Computed values

DFT-r2SCAN gives Co3PdCu4Be2 in P4/mmm a volumetric mass density of 8.59 g/cm3, an energy relative to competing phases of 124 meV/atom, an energy of cohesion of 4.18 eV per atom and a N(EF) of 0.54 per eV per atom.
DFT-r2SCAN predicts that BaCuTaTe4 in I222, No. 23 has a net magnetic moment μ of 0.00 μB per atom.
r²SCAN+rVV10 gives InTe2 in C2/m, No. 12 a net magnetic moment μ of 0.00 μB per atom.
DFT-r2SCAN gives Y2PtO5 in C2/m, No. 12 a formation energy of -2.71 eV per atom.
r²SCAN+rVV10 predicts that Cr2Ge3O10 in Cm, No. 8 has a K0 of 259 GPa.
r²SCAN+rVV10 gives CuHg3AlO5 in P21/c a calculated band gap of 0.00 eV.
r²SCAN+rVV10 gives a (100)-oriented surface of Cs4SiTe4 in P-43m, No. 215 a γ_surf of 0.11 J m-2.
r²SCAN+rVV10 gives Bi2CrSbS6 in P21/m a net magnetic moment μ of 0.00 μB per atom.